Calculated properties

Calculations on C₆H₂F₄O₂ in P2₁/c with GLLB-SC (remark: doubtful) yield a hole effective mass (harmonic mean over directions) of 8.783 mₑ. With DFT-PBEsol, we obtain for Hf3 O10 Sr4 in I4/mmm ((110) biaxial strain, ε∥ = +1%, ε⊥ = 0) a hole effective mass (harmonic mean over directions) of 1.347 mₑ, an E_strained − E_unstrained of 2.815 meV per atom and an average in-plane stress (tensile positive) of 3.409 GPa. Calculations on ZrSe2O6 in P-3m1 with r²SCAN+D3(BJ) yield a hole effective mass (harmonic mean over directions) of 1.949 mₑ. With rVV10, we obtain for NaTl2TaSe4 in I-42m (remark: doubtful) a hole effective mass (harmonic mean over directions) of 0.466 mₑ.